Simulation summary

N substituting for C in Si2CGe (P63mc) (1 in 8) was studied in GGA-PBEsol (remark: doubtful: it includes the strain energy of another functional's geometry), where its substitution energy equals -0.31 eV.